First-principles data

| crystal | space group | method | average DOS within approximately ±0.4 eV of the Fermi level [states/eV per atom] |
|---|---|---|---|
| CoRhAs₂ | Pmn2₁ | vdW-DF3-opt2 | 0.564 |
| ordered Sc₃Bi₂Se₀.₅S₀.₅ | C2/m | WC | 0.470 |